When Si2GeC [P-4m2] is calculated with DFT (r2SCAN) (remark: doubtful: the cell and its end members may not have kept one structure), the mixing enthalpy with respect to F-43m SiGe and F-43m SiC is 455.1 meV per atom.